Relaxed structures from a DFT study of these cases:
- interstitial N in Al3Ir (P63/mmc)
- the rearranged defect that began as N on Al's site in Al3Ir (P63/mmc)
- interstitial N next to a vacancy of Ir in Al3Ir (P63/mmc)

They can include metastable forms and reference structures, such as a clean host or a free molecule. Learned potentials proposed many of the starting structures, and made any amorphous part.

A periodic cell (Al143Ir48N), relaxed in r2SCAN:
192
Lattice="0 14.7977 0 -12.8152 -7.3988 0 0 0 15.4916" pbc="T T T"
Al -6.231 1.396 0.491
Al -4.279 4.672 0.485
Al -0.211 12.223 0.519
Al -10.75 -6.179 0.559
Al -12.79 -2.457 0.617
Al -8.508 -2.478 0.608
Al -10.66 1.217 0.614
Al -8.505 4.95 0.614
Al -6.386 8.643 0.609
Al -2.114 8.609 0.613
Al -4.263 12.32 0.614
Al -0.35 0.214 1.232
Al -4.254 0.028 1.675
Al -2.097 3.628 1.655
Ir -8.474 -4.885 1.933
Al -10.614 -3.681 1.942
Ir -10.628 -1.204 1.929
Al -8.48 0.016 1.876
Ir -12.808 2.469 1.939
Ir -8.559 2.459 1.929
Al -10.655 3.707 1.881
N -12.747 5.98 1.931
Ir -6.423 6.187 1.935
Al -4.257 7.3 1.856
Al -8.497 7.47 1.917
Ir -4.286 9.758 1.933
Ir -12.704 -4.884 2.012
Ir -6.395 -1.265 1.954
Al -12.78 -0.008 1.971
Al -6.451 3.732 1.978
Ir -10.471 6.174 1.95
Ir -2.082 6.162 1.951
Al -2.205 11.003 1.987
Al -6.357 11.089 1.958
Ir -2.296 13.436 2.017
Ir -4.358 2.517 2.052
Al -2.15 1.236 3.044
Al -8.518 -2.449 3.245
Al -10.626 1.238 3.239
Al -6.353 1.208 3.193
Al -4.2 4.886 3.191
Al -0.032 4.865 3.243
Al -8.557 4.965 3.24
Al -10.742 8.584 3.198
Al -6.366 8.606 3.248
Al -2.169 8.564 3.245
Al -4.283 -2.392 3.258
Al -0.026 12.175 3.293
Al -10.698 -1.241 4.471
Al -6.414 -1.216 4.495
Al -2.163 -1.186 4.509
Al -4.241 2.445 4.514
Al -0.033 2.415 4.49
Al -8.488 2.467 4.465
Al -6.368 6.131 4.468
Al -2.122 6.134 4.492
Al -10.65 6.167 4.49
Al -8.556 9.845 4.46
Al -0.002 9.765 4.494
Al -4.272 9.885 4.478
Al -10.684 -3.714 5.783
Al -6.415 -3.703 5.806
Ir -8.552 -2.471 5.811
Ir -4.281 -2.467 5.831
Al -8.553 -0.005 5.8
Al -4.276 0.001 5.811
Ir -10.686 1.227 5.807
Ir -6.416 1.22 5.809
Ir -2.13 1.222 5.81
Al -10.669 3.693 5.759
Al -6.388 3.69 5.812
Al -2.13 3.684 5.801
Ir -12.802 4.938 5.789
Ir -8.526 4.927 5.813
Ir -4.253 4.934 5.811
Ir -0.001 4.922 5.819
Al -12.808 7.393 5.789
Al -8.526 7.394 5.799
Al -4.263 7.399 5.792
Al 0 7.378 5.847
Ir -10.67 8.62 5.824
Ir -6.396 8.631 5.812
Ir -2.128 8.631 5.809
Al -2.131 11.104 5.78
Al -12.802 -4.93 7.121
Al -10.668 -1.252 7.12
Al -6.406 -1.234 7.127
Al -12.807 2.478 7.121
Al -8.555 2.467 7.106
Al -4.267 2.461 7.138
Al -10.665 6.156 7.121
Al -6.405 6.173 7.109
Al -2.144 6.155 7.127
Al -8.547 9.86 7.111
Al -4.265 9.859 7.122
Al -2.144 13.553 7.131
Al -8.532 -2.476 8.37
Al -10.683 1.219 8.366
Al -6.423 1.241 8.36
Al -2.117 1.228 8.353
Al -8.529 4.927 8.366
Al -4.285 4.932 8.362
Al 0 4.938 8.376
Al -10.682 8.623 8.367
Al -6.409 8.64 8.369
Al -2.124 8.628 8.368
Al -4.28 12.318 8.381
Al 0.001 12.346 8.365
Ir -12.811 -4.93 9.678
Ir -8.539 -4.926 9.669
Al -10.676 -3.698 9.676
Ir -10.673 -1.237 9.677
Ir -6.404 -1.234 9.675
Al -12.813 -0.01 9.705
Al -8.538 0.003 9.687
Al -4.27 0.005 9.661
Al -0.005 0.006 9.719
Ir -8.555 2.469 9.654
Ir -4.28 2.472 9.689
Al -10.685 3.699 9.666
Al -6.419 3.705 9.7
Al -2.14 3.695 9.677
Ir -10.687 6.167 9.676
Ir -6.414 6.173 9.657
Ir -2.135 6.159 9.676
Al -8.547 7.404 9.677
Al -4.272 7.393 9.677
Ir -4.266 9.861 9.679
Ir -0.001 9.86 9.667
Al -6.398 11.1 9.71
Al -2.135 11.095 9.689
Ir -2.133 13.56 9.683
Al -10.685 -6.148 10.995
Al -8.548 -2.461 11.01
Al -4.233 -2.404 11.022
Al -10.673 1.236 11.013
Al -6.36 1.245 10.986
Al -2.178 1.252 10.965
Al -8.577 4.95 11.011
Al -4.269 4.899 10.984
Al -0.023 4.871 11.02
Al -6.399 8.625 11.014
Al -2.15 8.622 11.014
Al -0.008 12.333 11.006
Al -8.56 -4.932 12.242
Al -10.729 -1.269 12.239
Al -6.399 -1.208 12.249
Al -8.482 2.472 12.222
Al -6.392 6.117 12.229
Al -2.152 6.122 12.249
Al -4.263 9.941 12.241
Al -0.022 9.885 12.235
Al -2.075 -1.167 12.332
Al -0.034 2.382 12.321
Al -10.752 6.216 12.264
Al -4.255 2.48 12.407
Ir -2.101 1.22 13.408
Ir -4.316 -2.445 13.549
Al -8.607 -0.044 13.523
Ir -6.543 1.195 13.48
Al -10.612 3.669 13.517
Ir -12.719 4.858 13.53
Ir -8.472 4.899 13.546
Ir -4.297 5.072 13.48
Al -8.498 7.364 13.527
Al -0.045 7.4 13.547
Al -4.263 7.481 13.509
Ir -10.587 8.601 13.495
Al -10.756 -3.755 13.608
Al -6.442 -3.667 13.572
Ir -8.615 -2.502 13.55
Ir -10.717 1.203 13.553
Ir -0.027 4.955 13.556
Ir -6.405 8.677 13.552
Ir -2.137 8.718 13.555
Al -4.339 0.079 13.692
Al -6.314 3.652 13.686
Al -2.126 11.205 13.652
Al -2.224 3.716 13.758
Al -12.794 7.376 13.97
Al -10.688 -1.252 14.868
Al -6.403 -1.169 14.901
Al -12.781 2.433 14.85
Al -8.519 2.443 14.865
Al -10.627 6.11 14.892
Al -2.18 6.146 14.9
Al -6.346 6.171 14.871
Al -8.567 9.836 14.873
Al -4.264 9.882 14.87
Al -2.32 -0.882 15.024
Al -0.291 2.46 15.01
Al -3.284 1.89 15.444

A periodic cell (Al143Ir48N), relaxed in r2SCAN:
192
Lattice="0 14.7977 0 -12.8152 -7.3988 0 0 0 15.4916" pbc="T T T"
Al -8.568 -2.465 0.632
Al -4.15 -2.396 0.601
Al -6.394 1.218 0.63
Al -10.679 1.261 0.612
Al -4.247 4.933 0.632
Al 0 4.853 0.63
Al -8.665 5.003 0.601
Al -6.421 8.617 0.63
Al -2.136 8.66 0.612
Al -10.704 -6.127 0.817
Al -2.111 1.271 0.817
Al 0 12.45 1.003
Al -6.322 -3.638 1.844
Al -6.493 3.761 1.844
Ir -8.413 -4.841 1.897
Ir -10.659 -1.255 1.948
Ir -8.592 2.472 1.94
Ir -4.403 2.558 1.897
Ir -2.156 6.144 1.948
Al 0 7.33 1.859
Ir 0 9.743 1.879
Ir -4.224 9.871 1.94
Ir -2.26 -1.273 2.036
Ir -6.402 -1.176 1.954
Al -8.551 0.012 1.968
Ir 0 2.586 1.983
Al -10.751 3.693 2.036
Ir -10.555 6.125 2.036
Ir -6.413 6.223 1.954
Al -4.264 7.411 1.968
Al -2.064 11.092 2.036
Al -10.62 -3.737 2.081
Al -4.263 0.098 2.068
Al -2.195 3.662 2.081
Al -8.552 7.497 2.068
Al -4.303 -2.474 3.232
Al -8.512 4.925 3.232
Al 0 4.982 3.242
Al -11.447 -6.595 3.299
Al -8.464 -2.492 3.27
Al -1.368 0.804 3.299
Al -10.748 1.208 3.252
Al -6.414 1.33 3.265
Al -4.351 4.907 3.27
Al -2.067 8.607 3.252
Al -6.401 8.728 3.265
Al 0 13.277 3.385
Al -8.752 -5.043 4.397
Al -4.063 2.356 4.397
Al 0 10.13 4.377
Al -10.632 -1.256 4.494
Al -6.392 -1.163 4.499
Al -8.597 2.458 4.491
Al -2.184 6.143 4.494
Al -6.423 6.236 4.499
Al -4.218 9.857 4.491
Al -2.32 -1.29 4.575
Al 0 2.66 4.557
Al -10.495 6.109 4.575
Al 0 0.027 5.531
Al -6.452 -3.712 5.694
Al -6.364 3.687 5.694
Al 0 7.455 5.684
Ir -4.315 -2.476 5.826
Ir -8.549 -2.437 5.835
Al -8.545 0.012 5.845
Ir -10.663 1.242 5.814
Ir -6.424 1.235 5.828
Ir -8.5 4.923 5.826
Ir -4.266 4.962 5.835
Ir 0 4.984 5.825
Al -4.27 7.411 5.845
Ir -6.392 8.634 5.828
Ir -2.152 8.641 5.814
Ir 0 12.32 5.849
Ir -10.653 -6.138 5.86
Al -10.677 -3.677 5.888
Al -4.289 0.011 5.907
Ir -2.162 1.26 5.86
Al -10.669 3.708 5.877
Al -2.138 3.722 5.888
Al -8.526 7.409 5.907
Al -2.146 11.107 5.877
Al -8.507 -4.899 7.094
Al -6.428 -1.29 7.136
Al -10.728 -1.188 7.131
Al -2.029 -1.161 7.147
Al -8.484 2.499 7.129
Al -4.308 2.5 7.094
Al -6.387 6.108 7.136
Al -10.786 6.237 7.147
Al -2.087 6.211 7.131
Al 0 9.824 7.062
Al -4.332 9.897 7.129
Al 0 2.351 7.153
Al -10.618 -6.131 8.393
Al -8.591 -2.461 8.378
Al -4.233 -2.432 8.365
Al -6.392 1.201 8.372
Al -10.661 1.269 8.358
Al -2.197 1.268 8.393
Al -4.224 4.937 8.378
Al 0 4.881 8.37
Al -8.582 4.967 8.365
Al -6.424 8.599 8.372
Al -2.155 8.668 8.358
Al 0 12.259 8.359
Al -6.405 -3.698 9.643
Al -6.411 3.701 9.643
Al 0 7.389 9.632
Ir 0 9.848 9.638
Al 0 14.792 9.629
Ir -8.538 -4.929 9.693
Al -10.681 -3.706 9.737
Ir -10.68 -1.24 9.694
Ir -6.407 -1.233 9.696
Ir -2.136 -1.231 9.691
Al -8.545 -0.003 9.695
Al -4.272 0.001 9.73
Ir -8.542 2.463 9.688
Ir -4.277 2.47 9.693
Ir 0 2.452 9.72
Al -10.678 3.695 9.704
Al -2.134 3.692 9.737
Ir -10.679 6.168 9.691
Ir -6.408 6.166 9.696
Ir -2.135 6.159 9.694
Al -8.543 7.4 9.73
Al -4.27 7.396 9.695
Ir -4.273 9.862 9.688
Al -2.137 11.094 9.704
Al 0 12.353 10.947
Al -8.521 -2.48 11.014
Al -10.694 1.214 10.997
Al -6.412 1.249 11.008
Al -2.102 1.197 11.037
Al -8.526 4.916 11.003
Al -4.295 4.918 11.014
Al 0 4.958 11.013
Al -10.713 8.596 11.037
Al -6.403 8.648 11.008
Al -2.122 8.613 10.997
Al -4.289 12.315 11.003
Al 0 9.888 12.206
Al -10.664 -1.247 12.256
Al -6.398 -1.225 12.256
Al -8.557 2.45 12.25
Al -4.244 2.433 12.255
Al 0 2.493 12.29
Al -10.666 6.118 12.292
Al -6.418 6.174 12.256
Al -2.152 6.152 12.256
Al -8.571 9.832 12.255
Al -4.258 9.849 12.25
Al -2.149 13.517 12.292
Ir 0 12.172 13.363
Ir -10.653 1.212 13.54
Al -6.374 3.673 13.534
Ir -8.486 4.898 13.543
Al 0 7.423 13.543
Ir -2.162 8.611 13.54
Al -6.441 11.072 13.534
Ir -4.329 12.297 13.543
Al -10.692 -3.71 13.606
Ir -8.559 -2.478 13.558
Al -8.53 -0.014 13.578
Al -4.252 -0.04 13.617
Ir -6.392 1.21 13.555
Ir -2.135 1.217 13.6
Al -10.645 3.694 13.611
Al -2.123 3.689 13.606
Ir -4.256 4.921 13.558
Ir 0 4.944 13.562
Al -8.563 7.359 13.617
Al -4.285 7.385 13.578
Ir -10.68 8.616 13.6
Ir -6.423 8.609 13.555
Al -2.17 11.093 13.611
Al 0 14.774 13.551
Al -6.397 -1.267 14.899
Al -10.701 -1.224 14.893
Al -4.246 2.445 14.89
Al 0 2.391 14.943
Al -8.511 2.481 14.89
Al -6.418 6.132 14.899
Al -2.114 6.174 14.893
Al -8.569 9.844 14.89
Al -4.304 9.88 14.89
Al 0 9.932 14.862
Al -1.924 -1.076 15.031
Al -10.892 6.323 15.031
N 0 13.598 15.025

A periodic cell (Al143Ir48N), relaxed in r2SCAN:
192
Lattice="0 14.7977 0 -12.8152 -7.3988 0 0 0 15.4916" pbc="T T T"
Al -8.559 -2.476 0.642
Al -4.239 -2.44 0.628
Al -10.704 1.175 0.617
Al -6.368 1.249 0.628
Al -4.253 4.925 0.636
Al -12.812 4.953 0.636
Al -8.572 4.976 0.628
Al -6.47 8.64 0.617
Al -2.112 8.586 0.628
Al -2.134 1.234 0.713
Al -10.739 -6.148 0.77
Al -0.014 4.872 0.77
Ir -0.104 2.406 1.677
Al -6.36 -3.652 1.926
Ir -10.576 -1.17 1.886
Ir -6.337 -1.192 1.941
Al -8.478 0.018 1.926
Ir -12.813 2.376 1.94
Ir -8.531 2.469 1.94
Ir -4.356 2.512 1.912
Al -10.693 3.631 1.916
Al -6.441 3.751 1.932
Ir -10.675 6.049 1.9
Ir -6.485 6.213 1.94
Ir -2.235 6.227 1.9
Al -4.337 7.421 1.916
Ir -8.437 9.923 1.886
Ir -4.263 9.874 1.94
Al -2.108 11.043 1.932
Ir -2.138 13.469 1.912
Al -4.184 0.051 2.03
Al -10.666 -3.692 2.061
Al -12.81 -0.13 2.057
Al -2.167 3.727 2.103
Al -12.807 7.358 2.103
Al -8.654 7.469 2.057
Al -10.663 1.211 3.249
Al -6.419 8.657 3.249
Al -8.544 -2.467 3.282
Al -6.382 1.259 3.26
Al -12.797 4.939 3.276
Al -8.578 4.939 3.258
Al -4.258 4.945 3.276
Al -2.147 8.598 3.258
Al -4.236 12.34 3.26
Al -1.683 1.494 3.504
Al -11.314 -5.853 3.635
Al -0.047 4.227 3.635
N -11.218 -4.01 3.789
Al -10.803 -1.247 4.438
Al -2.133 -1.131 4.446
Al -4.182 2.418 4.446
Al -2.015 6.116 4.442
Al -10.662 6.296 4.442
Al -8.617 9.765 4.438
Al -6.418 -1.239 4.492
Al -8.538 2.466 4.493
Al -6.398 6.157 4.486
Al -4.269 9.87 4.493
Al -0.003 9.878 4.486
Al -12.813 -7.282 5.543
Al -2.034 3.643 5.543
Al -10.788 -3.762 5.576
Ir -8.57 -2.481 5.833
Ir -4.337 -2.494 5.812
Al -8.604 -0.023 5.796
Al -4.334 -0.036 5.847
Ir -6.464 1.191 5.812
Ir -10.678 1.307 5.806
Al -6.355 3.652 5.795
Al -10.664 3.766 5.779
Ir -8.468 4.885 5.811
Ir -4.242 4.913 5.818
Al -4.207 7.379 5.779
Ir -6.343 8.596 5.806
Ir -2.14 8.721 5.811
Al -6.458 11.058 5.796
Al -2.151 11.168 5.795
Ir -0.002 12.367 5.818
Ir -2.245 1.17 5.907
Al -8.462 7.344 5.865
Al -0.007 7.497 5.865
Ir -0.035 5.104 5.969
Ir -10.548 8.516 5.969
Al -12.809 -4.929 6.943
Al -8.622 -4.925 7.099
Al -10.712 -1.305 7.099
Al -6.454 -1.26 7.126
Al -2.083 -1.177 7.103
Al -8.544 2.464 7.119
Al -4.197 2.484 7.103
Al -6.353 6.135 7.119
Al -2.131 6.103 7.117
Al -10.731 6.201 7.117
Al -4.274 9.866 7.119
Al 0 9.928 7.119
Al -4.254 -2.452 8.346
Al -10.685 1.208 8.343
Al -6.386 1.241 8.346
Al -8.553 4.941 8.347
Al -6.432 8.64 8.343
Al -2.133 8.619 8.347
Al -10.721 -6.153 8.413
Al -8.568 -2.48 8.367
Al -2.088 1.261 8.385
Al -4.255 4.916 8.368
Al -0.01 4.89 8.413
Al -0.006 12.354 8.368
Ir -8.538 -4.924 9.703
Al -10.681 -3.7 9.694
Al -6.403 -3.694 9.673
Ir -10.669 -1.233 9.703
Ir -6.402 -1.23 9.69
Al -8.537 0.001 9.673
Al -4.264 0.005 9.67
Ir -8.541 2.466 9.688
Ir -4.277 2.474 9.692
Ir -0.002 2.465 9.68
Al -10.68 3.688 9.669
Al -6.412 3.703 9.68
Al -2.137 3.701 9.698
Ir -10.685 6.148 9.713
Ir -6.413 6.168 9.681
Ir -2.154 6.17 9.713
Al -8.553 7.401 9.677
Al -4.282 7.404 9.669
Al -0.003 7.39 9.677
Ir -4.271 9.868 9.688
Ir -0.001 9.859 9.681
Al -2.135 11.093 9.68
Ir -2.132 13.556 9.692
Al 0.001 14.796 9.698
Al -8.542 -2.465 11
Al -4.276 -2.467 10.993
Al -12.813 -2.45 11.018
Al -10.675 1.233 10.987
Al -6.41 1.23 10.993
Al -2.152 1.224 11.001
Al -12.811 4.928 11.005
Al -8.55 4.928 10.994
Al -4.274 4.939 11.005
Al -10.664 8.625 11.018
Al -6.406 8.636 10.987
Al -2.143 8.629 10.994
Al -6.412 -1.236 12.248
Al -8.545 2.463 12.247
Al -4.279 2.464 12.245
Al -0.007 2.462 12.209
Al -6.412 6.169 12.242
Al -4.275 9.865 12.247
Al 0 9.86 12.242
Al -2.141 13.559 12.245
Al -10.671 -1.222 12.251
Al -10.676 6.161 12.256
Al -2.138 6.171 12.256
Al -8.53 9.867 12.251
Al -10.684 -3.702 13.548
Ir -10.681 1.247 13.539
Ir -2.15 1.225 13.541
Ir -8.535 4.933 13.55
Ir -6.397 8.624 13.539
Ir -2.131 8.639 13.55
Ir -8.547 -2.468 13.551
Ir -4.279 -2.47 13.55
Al -12.812 0.006 13.568
Al -8.553 -0.001 13.574
Al -4.28 -0.005 13.563
Al -0.002 0.004 13.561
Ir -6.414 1.228 13.55
Al -10.679 3.71 13.567
Al -6.406 3.694 13.564
Al -2.133 3.695 13.561
Ir -4.27 4.927 13.557
Ir 0 4.942 13.556
Al -8.537 7.399 13.568
Al -4.262 7.394 13.567
Ir -10.671 8.628 13.556
Al -6.413 11.091 13.574
Al -2.139 11.102 13.564
Ir -0.004 12.336 13.557
Al -0.001 2.466 14.786
Al -8.597 -4.941 14.88
Al -10.713 -1.276 14.88
Al -6.408 -1.233 14.89
Al -2.128 -1.208 14.88
Al -8.549 2.472 14.895
Al -4.246 2.461 14.88
Al -2.102 6.136 14.885
Al -10.688 6.21 14.885
Al -6.404 6.164 14.888
Al -4.27 9.858 14.895
Al 0 9.869 14.888

A periodic cell (Al143Ir48N), relaxed in r2SCAN:
192
Lattice="0 14.7977 0 -12.8152 -7.3988 0 0 0 15.4916" pbc="T T T"
Al -8.592 -2.474 0.64
Al -4.23 -2.41 0.627
Al -10.676 1.203 0.634
Al -6.365 1.224 0.628
Al -4.256 4.91 0.618
Al -8.597 4.978 0.629
Al -6.438 8.645 0.628
Al -2.113 8.578 0.621
Al -0.005 12.306 0.633
Al -10.649 -6.09 0.704
Al -12.78 -2.529 0.805
Al -2.109 1.266 0.762
Ir -12.717 -4.962 1.729
Ir -4.43 2.53 1.824
Ir -8.449 -4.874 1.902
Al -6.363 -3.641 1.911
Ir -10.563 -1.158 1.893
Ir -6.313 -1.183 1.942
Ir -8.579 2.495 1.938
Al -6.485 3.759 1.891
Ir -10.674 6.108 1.939
Ir -6.467 6.22 1.943
Ir -2.209 6.185 1.912
Al -4.31 7.415 1.911
Ir -0.009 9.786 1.933
Ir -4.27 9.864 1.938
Al -2.124 11.045 1.934
Ir -2.127 13.465 1.898
Al -0.002 14.754 1.934
Al -12.807 -0.116 2.029
Al -8.454 0.039 1.959
Al -10.719 3.666 1.957
Al -8.617 7.464 2.036
Al -4.157 0.083 2.064
Al -2.207 3.642 2.051
Al -10.671 -3.66 2.238
Al -2.134 8.616 3.249
Al -8.534 -2.451 3.274
Al -4.247 -2.443 3.258
Al -10.675 1.187 3.265
Al -6.298 1.322 3.306
Al -8.564 4.928 3.26
Al -4.33 4.989 3.252
Al -6.422 8.675 3.258
Al -0.021 12.392 3.282
Al -11.097 -6.059 3.463
Al -0.248 4.221 3.618
Al -1.198 1.472 3.729
N -1.9 3.204 3.871
Al -3.749 2.496 4.25
Al -8.647 -4.978 4.436
Al -10.832 -1.344 4.403
Al -6.431 -1.215 4.485
Al -2.159 -1.096 4.451
Al -8.545 2.442 4.491
Al -12.804 2.499 4.483
Al -10.647 6.213 4.487
Al -6.413 6.179 4.499
Al -2.079 6.182 4.468
Al -4.27 9.874 4.49
Al -10.814 -3.789 5.488
Al -12.789 -7.355 5.65
Al -6.334 3.622 5.72
Al -2.021 3.658 5.714
Al -6.459 -3.731 5.784
Ir -8.591 -2.51 5.818
Ir -4.338 -2.492 5.806
Al -8.652 -0.051 5.776
Al -4.364 -0.001 5.777
Al -12.809 0.081 5.839
Ir -6.541 1.16 5.843
Ir -10.695 1.313 5.817
Al -10.648 3.746 5.816
Ir -12.799 4.932 5.823
Ir -8.47 4.903 5.809
Ir -4.246 4.934 5.819
Al -4.232 7.386 5.806
Ir -6.35 8.607 5.811
Ir -2.142 8.688 5.807
Al -2.152 11.155 5.789
Ir -12.808 -2.322 5.929
Al -8.469 7.367 5.864
Ir -10.567 8.547 5.909
Ir -2.226 1.078 6.004
Al -12.799 -4.967 6.964
Al -4.231 2.439 7.005
Al -8.624 -4.906 7.094
Al -10.7 -1.324 7.097
Al -6.458 -1.248 7.114
Al -2.124 -1.217 7.129
Al -12.812 2.507 7.12
Al -8.528 2.451 7.121
Al -6.356 6.103 7.126
Al -2.111 6.13 7.115
Al -10.706 6.198 7.129
Al -4.286 9.865 7.117
Al -4.276 -2.463 8.348
Al -10.68 1.205 8.345
Al -6.44 8.625 8.341
Al -2.137 8.626 8.349
Al -10.708 -6.149 8.391
Al -12.814 -2.517 8.398
Al -8.562 -2.482 8.361
Al -6.38 1.237 8.351
Al -2.118 1.257 8.425
Al -8.55 4.93 8.351
Al -4.238 4.88 8.351
Al -0.005 12.34 8.369
Ir -12.81 -4.935 9.685
Ir -8.54 -4.932 9.69
Al -10.678 -3.7 9.693
Ir -10.665 -1.233 9.705
Ir -6.401 -1.237 9.683
Al -8.535 0.001 9.671
Al -4.265 0 9.675
Ir -8.547 2.466 9.694
Ir -4.277 2.472 9.682
Al -10.684 3.689 9.681
Al -6.411 3.698 9.666
Al -2.132 3.695 9.706
Ir -10.685 6.154 9.7
Ir -6.418 6.163 9.689
Ir -2.144 6.163 9.701
Al -8.552 7.396 9.683
Al -4.281 7.391 9.659
Al 0.001 7.387 9.669
Ir -4.275 9.858 9.684
Ir -0.004 9.856 9.684
Al -6.406 11.095 9.673
Al -2.14 11.086 9.683
Ir -2.135 13.543 9.723
Al -0.005 14.793 9.685
Al -8.538 -2.467 10.999
Al -12.813 -2.448 11.016
Al -10.679 1.226 10.992
Al -6.416 1.236 10.985
Al -2.14 1.215 11.022
Al -8.539 4.924 10.997
Al -4.28 4.938 10.986
Al -10.675 8.621 11.006
Al -6.401 8.631 10.989
Al -2.137 8.62 10.991
Al -4.274 12.326 10.995
Al -0.001 12.331 11.007
Al -12.807 -4.925 12.22
Al -6.409 -1.225 12.244
Al -8.55 2.458 12.249
Al -4.281 2.469 12.227
Al -6.402 6.171 12.245
Al -8.542 9.861 12.24
Al -4.263 9.859 12.245
Al 0.001 9.865 12.242
Al -10.668 -1.232 12.252
Al -10.669 6.156 12.254
Al -2.149 6.167 12.254
Al -2.144 13.55 12.259
Al -12.812 -7.389 13.543
Ir -4.275 -2.468 13.549
Ir -10.684 1.243 13.548
Ir -6.421 1.225 13.53
Ir -4.271 4.934 13.536
Ir -10.662 8.629 13.546
Ir -6.398 8.63 13.548
Ir -2.13 8.642 13.545
Al -6.404 11.096 13.548
Al -10.679 -3.7 13.574
Ir -8.54 -2.469 13.552
Al -8.554 -0.003 13.577
Al -4.28 -0.004 13.566
Ir -2.146 1.229 13.559
Al -10.676 3.708 13.579
Al -6.405 3.695 13.553
Al -2.136 3.695 13.553
Ir -12.811 4.939 13.56
Ir -8.537 4.934 13.556
Ir -0.001 4.937 13.563
Al -8.535 7.398 13.569
Al -4.259 7.398 13.579
Al -0.001 7.399 13.551
Al -2.132 11.107 13.578
Al -4.252 2.45 14.842
Al -0.006 2.468 14.808
Al -8.542 -4.921 14.872
Al -10.722 -1.249 14.885
Al -6.415 -1.246 14.893
Al -2.111 -1.18 14.882
Al -12.809 2.446 14.883
Al -8.536 2.471 14.895
Al -2.084 6.117 14.892
Al -10.706 6.219 14.895
Al -6.409 6.165 14.888
Al -4.267 9.876 14.893
